First-principles data

r2SCAN predicts that I trapped at a vacancy of Si in TiSi (space group Pnma) (I next to 7 Ti and 3 Si) has an I LVM energy (lowest of 3 modes, fixed host) of 20 meV, a second-lowest of the three local vibrational mode energies of I (host atoms fixed) of 21 meV and a ħω_max of the three I modes (fixed host) of 22 meV.

RPBE predicts that I_i in Ni (space group Fm-3m) (ferromagnetic, most stable site, I takes a site of Ni and pushes that atom out, I next to 12 Ni, host Ni displaced off the lattice sites) has an I LVM energy (lowest of 3 modes, fixed host) of 15 meV, a second-lowest of the three local vibrational mode energies of I (host atoms fixed) of 15 meV and a ħω_max of the three I modes (fixed host) of 16 meV.